Computed values

CdI2-type hafnium disulfide, Zr atom occupying a Hf lattice site (Zr_Hf) by HSE06 -> distance from the Zr atom to its nearest neighbour, S (charge 0) 2.54 Å, displacement of the Zr atom from the lattice site (charge 0) 0.00 Å
hawleyite (cadmium sulfide), Zr atom occupying a Cd lattice site (Zr_Cd) by DD-RSH-CAM -> distance from the Zr atom to its nearest neighbour, S (charge +2) 2.42 Å, displacement of the Zr atom from the lattice site (charge +2) 0.04 Å, distance from the Zr atom to its nearest neighbour, S (charge +1) 2.50 Å, displacement of the Zr atom from the lattice site (charge +1) 0.04 Å